First-principles data

atomic carbon adsorbed as a layer on Si-terminated C54-TiSi₂(111), periodic surface cell of 1.36 square nanometres | rev-vdW-DF2 (remark: not checked against measurements; lies above a mixture of thinner and denser layers in rev-vdW-DF2) | E_form per adsorbate (mean, 2.2 nm⁻², reference states CH₄(g), H₂(g)) 1.58 eV
CN/TaSi₂(101̄2) adlayer system with Si termination, periodic surface cell of 1.53 square nanometres | RPBE//rev-vdW-DF2 (remark: not checked against measurements; the surface itself rearranges; lies above a mixture of thinner and denser layers in rev-vdW-DF2) | integral formation energy per adsorbate at 7.9 nm⁻² coverage, vs. CH₄(g), NH₃(g) and H₂(g) 2.92 eV
an adlayer of atomic I on Al-terminated Al3Ta(110), 1.4 nm² cell | r²SCAN+rVV10//rev-vdW-DF2 (remark: not checked against measurements) | mean energy of formation per adsorbate from I2(g) at 0.7 per nm² -1.86 eV | mean energy of formation per adsorbate from I2(g) at 1.4 per nm² -1.83 eV | mean energy of formation per adsorbate from I2(g) at 2.9 per nm² -1.79 eV | mean energy of formation per adsorbate from I2(g) at 4.3 per nm² -1.73 eV | mean energy of formation per adsorbate from I2(g) at 5.0 per nm² -1.64 eV | mean energy of formation per adsorbate from I2(g) at 5.7 per nm² -1.57 eV
CHC adsorbed on Hf/N-terminated HfN(100), periodic surface cell of 1.03 square nanometres | optB88-vdW//rev-vdW-DF2 (remark: not checked against measurements; the surface itself rearranges; the program warned about an electronic state) | E_form per adsorbate (mean, 8.8 nm⁻², reference states CH₄(g), H₂(g)) 3.29 eV | E_form per adsorbate (mean, 9.7 nm⁻², reference states CH₄(g), H₂(g)) 3.46 eV | E_form per adsorbate (mean, 10.7 nm⁻², reference states CH₄(g), H₂(g)) 3.62 eV
an adlayer of CH3C on Si-terminated NbSi2(10-12), 1.53 nm² cell | r²SCAN+rVV10//rev-vdW-DF2 (remark: not checked against measurements; the surface itself rearranges) | E_form per adsorbate (mean, 6.5 nm⁻², reference states CH₄(g), H₂(g)) 2.01 eV | E_form per adsorbate (mean, 7.8 nm⁻², reference states CH₄(g), H₂(g)) 2.12 eV | E_form per adsorbate (mean, 9.8 nm⁻², reference states CH₄(g), H₂(g)) 2.39 eV | E_form per adsorbate (mean, 10.4 nm⁻², reference states CH₄(g), H₂(g)) 2.56 eV
Me-amd overlayer on the Ru(0001) surface, 1.59 nm² cell, Me-amd: N,N'-dimethylacetamidinate | rev-vdW-DF2 (remark: not checked against measurements; a forced packing, past saturation) | integral formation energy per adsorbate at 4.4 nm⁻² coverage, vs. CH₄(g), NH₃(g) and H₂(g) 3.64 eV
(CH₃)₃CN/Mo₃Si(110) adlayer system with Si termination, periodic surface cell of 2.03 square nanometres | optB88-vdW//rev-vdW-DF2 (remark: not checked against measurements; a forced packing, past saturation; lies above a mixture of thinner and denser layers in rev-vdW-DF2) | integral formation energy per adsorbate at 4.4 nm⁻² coverage, vs. CH₄(g), NH₃(g) and H₂(g) 2.86 eV
an adlayer of acac on Ni-terminated δ-Ni2Si(100) (axes b < a < c), 1.57 nm² cell, acac: acetylacetonate | RPBE//rev-vdW-DF2 (remark: not checked against measurements; lies above a mixture of thinner and denser layers in rev-vdW-DF2) | integral formation energy per adsorbate at 2.5 nm⁻² coverage, vs. CH₄(g), H₂O(g) and H₂(g) 6.69 eV
an adlayer of Cp on Si-terminated NiSi2(111), 1.54 nm² cell | RPBE//rev-vdW-DF2 (remark: not checked against measurements; lies above a mixture of thinner and denser layers in rev-vdW-DF2) | E_form per adsorbate (mean, 3.3 nm⁻², reference states CH₄(g), H₂(g)) 7.00 eV | E_form per adsorbate (mean, 4.6 nm⁻², reference states CH₄(g), H₂(g)) 7.45 eV
an adlayer of atomic P on Al/Co-terminated CoAl(110), 0.91 nm² cell | RPBE//rev-vdW-DF2 (remark: not checked against measurements) | E_form per adsorbate (mean, 1.1 nm⁻², reference states PH₃(g), H₂(g)) -1.21 eV | E_form per adsorbate (mean, 4.4 nm⁻², reference states PH₃(g), H₂(g)) -1.18 eV | E_form per adsorbate (mean, 6.6 nm⁻², reference states PH₃(g), H₂(g)) -0.97 eV | E_form per adsorbate (mean, 8.8 nm⁻², reference states PH₃(g), H₂(g)) -0.84 eV | E_form per adsorbate (mean, 11.0 nm⁻², reference states PH₃(g), H₂(g)) -0.68 eV | E_form per adsorbate (mean, 13.2 nm⁻², reference states PH₃(g), H₂(g)) -0.61 eV
atomic F overlayer on the Al-Ni co-terminated (110) face of NiAl, periodic surface cell of 0.94 square nanometres | optB88-vdW//rev-vdW-DF2 (remark: not checked against measurements) | mean energy of formation per adsorbate from F₂(g) at 1.1 per nm² -3.81 eV
an adlayer of HCOO on Mo(321), 1.11 nm² cell | RPBE//rev-vdW-DF2 | integral formation energy per adsorbate at 10.8 nm⁻² coverage, vs. H₂O(g), CH₄(g) and H₂(g) 1.86 eV | integral formation energy per adsorbate at 11.7 nm⁻² coverage, vs. H₂O(g), CH₄(g) and H₂(g) 2.03 eV
an adlayer of NH on Si-terminated PtSi(011) (axes b < a < c), 1.58 nm² cell | rev-vdW-DF2 (remark: not checked against measurements; the surface itself rearranges; at best metastable in rev-vdW-DF2; lies above a mixture of thinner and denser layers in rev-vdW-DF2) | E_form per adsorbate (mean, 11.4 nm⁻², reference states NH₃(g), H₂(g)) 0.51 eV | E_form per adsorbate (mean, 12.0 nm⁻², reference states NH₃(g), H₂(g)) 0.50 eV
O/RhSi(011) with Si termination (MnP-type, b < a < c setting), periodic surface cell of 1.58 square nanometres | rev-vdW-DF2 (remark: not checked against measurements; the surface itself rearranges; at best metastable in rev-vdW-DF2; lies above a mixture of thinner and denser layers in rev-vdW-DF2; may be far too high, as forms that rebuild the surface were set aside) | mean energy of formation per adsorbate from O₂(g) at 12.6 per nm² -2.47 eV
CHC adsorbed on Ni/Si-terminated NiSi(111), periodic surface cell of 1.16 square nanometres | r²SCAN+rVV10//rev-vdW-DF2 (remark: not checked against measurements; the surface itself rearranges) | E_form per adsorbate (mean, 2.6 nm⁻², reference states CH₄(g), H₂(g)) 3.01 eV | E_form per adsorbate (mean, 4.3 nm⁻², reference states CH₄(g), H₂(g)) 3.22 eV | E_form per adsorbate (mean, 5.2 nm⁻², reference states CH₄(g), H₂(g)) 3.34 eV | E_form per adsorbate (mean, 6.0 nm⁻², reference states CH₄(g), H₂(g)) 3.45 eV | E_form per adsorbate (mean, 6.9 nm⁻², reference states CH₄(g), H₂(g)) 3.59 eV | E_form per adsorbate (mean, 9.5 nm⁻², reference states CH₄(g), H₂(g)) 3.93 eV
layer of CN adsorbed on the molybdenum/silicon-terminated (110) face of tetragonal-phase MoSi₂, periodic surface cell of 1.25 square nanometres | optB88-vdW//rev-vdW-DF2 (remark: not checked against measurements; at best metastable in rev-vdW-DF2; a forced packing, past saturation) | integral formation energy per adsorbate at 16.8 nm⁻² coverage, vs. CH₄(g), NH₃(g) and H₂(g) 4.17 eV
NH₂(ads) on Rh(211), periodic surface cell of 1.07 square nanometres | RPBE//rev-vdW-DF2 (remark: lies above a mixture of thinner and denser layers in rev-vdW-DF2) | E_form per adsorbate (mean, 16.9 nm⁻², reference states NH₃(g), H₂(g)) 1.06 eV
atomic C adlayer on Si-terminated tetragonal WSi₂(112), periodic surface cell of 1.24 square nanometres | optB88-vdW//rev-vdW-DF2 (remark: not checked against measurements) | E_form per adsorbate (mean, 0.8 nm⁻², reference states CH₄(g), H₂(g)) 2.09 eV
adlayer of Cp on Sc/Si-terminated ScSi(010) (axes c < a < b), periodic surface cell of 1.6 square nanometres | rev-vdW-DF2 (remark: not checked against measurements) | E_form per adsorbate (mean, 0.6 nm⁻², reference states CH₄(g), H₂(g)) 3.98 eV | E_form per adsorbate (mean, 1.9 nm⁻², reference states CH₄(g), H₂(g)) 4.00 eV | E_form per adsorbate (mean, 2.5 nm⁻², reference states CH₄(g), H₂(g)) 4.02 eV | E_form per adsorbate (mean, 3.1 nm⁻², reference states CH₄(g), H₂(g)) 4.18 eV | E_form per adsorbate (mean, 3.8 nm⁻², reference states CH₄(g), H₂(g)) 4.42 eV | E_form per adsorbate (mean, 4.4 nm⁻², reference states CH₄(g), H₂(g)) 4.55 eV
CHC adlayer/ε-TaN(101̄1) (N-terminated), periodic surface cell of 1.12 square nanometres | rev-vdW-DF2 (remark: not checked against measurements) | E_form per adsorbate (mean, 7.1 nm⁻², reference states CH₄(g), H₂(g)) 3.09 eV
an adlayer of OH on Al-terminated Al3Ti(110), 1.4 nm² cell | optB88-vdW//rev-vdW-DF2 (remark: not checked against measurements; the surface itself rearranges; at best metastable in rev-vdW-DF2; may be far too high, as forms that rebuild the surface were set aside) | E_form per adsorbate (mean, 17.1 nm⁻², reference states H₂O(g), H₂(g)) -1.41 eV
an adlayer of NH2 on Al-terminated θ-CuAl2(001), 1.46 nm² cell | RPBE//rev-vdW-DF2 (remark: not checked against measurements; the surface itself rearranges) | E_form per adsorbate (mean, 8.2 nm⁻², reference states NH₃(g), H₂(g)) -0.48 eV | E_form per adsorbate (mean, 10.9 nm⁻², reference states NH₃(g), H₂(g)) -0.36 eV
an adlayer of HCOO on Pt(111), 1.29 nm² cell | rev-vdW-DF2 (remark: at best metastable in rev-vdW-DF2; a forced packing, past saturation) | integral formation energy per adsorbate at 10.9 nm⁻² coverage, vs. H₂O(g), CH₄(g) and H₂(g) 2.67 eV
OH adsorbed on N/Ti-terminated TiN(100), periodic surface cell of 1.07 square nanometres | r²SCAN+rVV10//rev-vdW-DF2 (remark: not checked against measurements) | E_form per adsorbate (mean, 0.9 nm⁻², reference states H₂O(g), H₂(g)) -1.13 eV | E_form per adsorbate (mean, 3.7 nm⁻², reference states H₂O(g), H₂(g)) -1.27 eV | E_form per adsorbate (mean, 5.6 nm⁻², reference states H₂O(g), H₂(g)) -1.25 eV | E_form per adsorbate (mean, 7.5 nm⁻², reference states H₂O(g), H₂(g)) -1.23 eV | E_form per adsorbate (mean, 9.3 nm⁻², reference states H₂O(g), H₂(g)) -1.22 eV | E_form per adsorbate (mean, 11.2 nm⁻², reference states H₂O(g), H₂(g)) -1.19 eV
an adlayer of CHC on Si-terminated HfSi(210) (axes b < c < a), 1.07 nm² cell | r²SCAN+rVV10//rev-vdW-DF2 (remark: not checked against measurements) | E_form per adsorbate (mean, 0.9 nm⁻², reference states CH₄(g), H₂(g)) 3.16 eV | E_form per adsorbate (mean, 1.9 nm⁻², reference states CH₄(g), H₂(g)) 3.17 eV | E_form per adsorbate (mean, 2.8 nm⁻², reference states CH₄(g), H₂(g)) 3.18 eV | E_form per adsorbate (mean, 3.7 nm⁻², reference states CH₄(g), H₂(g)) 3.20 eV | E_form per adsorbate (mean, 4.7 nm⁻², reference states CH₄(g), H₂(g)) 3.34 eV | E_form per adsorbate (mean, 5.6 nm⁻², reference states CH₄(g), H₂(g)) 3.46 eV
CN on γ-phase TiAl(110) with Al termination, periodic surface cell of 1.37 square nanometres | optB88-vdW//rev-vdW-DF2 (remark: not checked against measurements; the surface itself rearranges) | integral formation energy per adsorbate at 4.4 nm⁻² coverage, vs. CH₄(g), NH₃(g) and H₂(g) 1.14 eV | integral formation energy per adsorbate at 8.8 nm⁻² coverage, vs. CH₄(g), NH₃(g) and H₂(g) 1.26 eV
P/Mo₅Si₃(110) adlayer system with atomic P on the Si termination, periodic surface cell of 1.01 square nanometres | r²SCAN+rVV10//rev-vdW-DF2 (remark: not checked against measurements) | E_form per adsorbate (mean, 1.0 nm⁻², reference states PH₃(g), H₂(g)) -1.36 eV | E_form per adsorbate (mean, 4.0 nm⁻², reference states PH₃(g), H₂(g)) -1.28 eV | E_form per adsorbate (mean, 6.0 nm⁻², reference states PH₃(g), H₂(g)) -1.13 eV | E_form per adsorbate (mean, 8.0 nm⁻², reference states PH₃(g), H₂(g)) -0.86 eV | E_form per adsorbate (mean, 11.9 nm⁻², reference states PH₃(g), H₂(g)) -0.53 eV | E_form per adsorbate (mean, 13.9 nm⁻², reference states PH₃(g), H₂(g)) -0.45 eV
atomic O overlayer on the Al-Sc co-terminated (111) face of Al₃Sc, periodic surface cell of 1.16 square nanometres | optB88-vdW//rev-vdW-DF2 (remark: not checked against measurements; lies above a mixture of thinner and denser layers in rev-vdW-DF2) | mean energy of formation per adsorbate from O₂(g) at 3.4 per nm² -4.81 eV | mean energy of formation per adsorbate from O₂(g) at 6.9 per nm² -4.83 eV | mean energy of formation per adsorbate from O₂(g) at 10.3 per nm² -4.89 eV
C adatom overlayer on Co(0001), periodic surface cell of 0.85 square nanometres | RPBE//rev-vdW-DF2 (remark: not checked against measurements; the surface itself rearranges; may be far too high, as forms that rebuild the surface were set aside) | E_form per adsorbate (mean, 11.8 nm⁻², reference states CH₄(g), H₂(g)) 2.14 eV | E_form per adsorbate (mean, 14.1 nm⁻², reference states CH₄(g), H₂(g)) 2.17 eV
OH adsorbed on Si/Ti-terminated Ti₅Si₃(0001), periodic surface cell of 1.44 square nanometres | rev-vdW-DF2 (remark: not checked against measurements; the program warned about an electronic state) | E_form per adsorbate (mean, 0.7 nm⁻², reference states H₂O(g), H₂(g)) -2.38 eV | E_form per adsorbate (mean, 2.8 nm⁻², reference states H₂O(g), H₂(g)) -2.06 eV
an adlayer of atomic Cl on Ir(111), 1.03 nm² cell | optB88-vdW//rev-vdW-DF2 | mean energy of formation per adsorbate from Cl₂(g) at 1.0 per nm² -1.75 eV | mean energy of formation per adsorbate from Cl₂(g) at 1.9 per nm² -1.73 eV | mean energy of formation per adsorbate from Cl₂(g) at 3.9 per nm² -1.69 eV | mean energy of formation per adsorbate from Cl₂(g) at 4.8 per nm² -1.67 eV | mean energy of formation per adsorbate from Cl₂(g) at 6.8 per nm² -1.66 eV | mean energy of formation per adsorbate from Cl₂(g) at 7.8 per nm² -1.65 eV
an adlayer of atomic O on Cu(111), 0.9 nm² cell | r²SCAN+rVV10//rev-vdW-DF2 (remark: the surface itself rearranges; at best metastable in rev-vdW-DF2; lies above a mixture of thinner and denser layers in rev-vdW-DF2; may be too high, as it was run without spin; may be far too high, as forms that rebuild the surface were set aside) | mean energy of formation per adsorbate from O₂(g) at 11.1 per nm² -1.29 eV